Calculated properties

We ran harmonic transition-state theory on rev-vdW-DF2 on the dissociation step *SiCl(CH₃)₂ → *SiClCH₃ + *CH₃ on the (110) facet of Mo (remark: this method missed its lab check on barriers; only an estimate, as no saddle converged; a reactant or product has no intact minimum) and found that its log10 k_b (s⁻¹ per site, unit coverages) at 300 °C is 7.9.
We ran PBE0-D4//rev-vdW-DF2 on solid Cu2(iPr-amd)2 (molecular crystal, space group C2/c, 4 formula units per primitive cell) (remark: the same calculation in rev-vdW-DF2 missed its lab check on differences between like compounds; melting and decomposition are ignored; this method overstates metal-organics' vapor pressures, on average over tenfold; a very soft mode may overstate the entropy and pressure) and found that its log10 of the 25 °C saturation vapor pressure in Pa is -3.5, its log10 of the 150 °C saturation vapor pressure in Pa is 2.7, its log10 of the 200 °C saturation vapor pressure in Pa is 4.3, its log10 of the 250 °C saturation vapor pressure in Pa is 5.6 and its sublimation point at 1 Torr is 406 K.
We ran RPBE//rev-vdW-DF2 on conversion of the ring species cyclo[C(O)CH2CHCHCHCHCH2CH]* to cyclo[C(O)CH2CHCHCHCHCHCH]* with release of H* onto Cu(111) (remark: not checked against measurements) and found that its energy change of the surface reaction, each species adsorbed on its own is 0.17 eV.
We ran transition-state theory on HSE06-D3(BJ)//r²SCAN+rVV10 on the ligand transfer F* + SiBr4 → Br* + SiFBr3, which hands Br to a top Hf atom (originally bonded to 5 F and 1 O) on amorphous HfO2 (6.7 F nm⁻²) (1.19 nm² supercell) (remark: r2SCAN+rVV10 missed its lab check on barriers; a higher saddle may lie on the way; one patch of a glass that a learned potential made; the barrier may be largely the molecule's release from another site; the surface is metastable, as it has a lower form) and found that its log10 of the rate of passing over the activation barrier in s⁻¹ per available site, gas reactant at 1 Torr, 150 °C is -0.8, its log10 of the rate of passing over the activation barrier in s⁻¹ per available site, gas reactant at 1 Torr, 250 °C is -0.7, its log10 of the rate of passing over the activation barrier in s⁻¹ per available site, gas reactant at 1 Torr, 350 °C is -0.6, its log10 k (k in s⁻¹) at 150 °C, starting from the adsorbed state is 0.5, its log10 k (k in s⁻¹) at 250 °C, starting from the adsorbed state is 2.6 and its log10 k (k in s⁻¹) at 350 °C, starting from the adsorbed state is 4.0.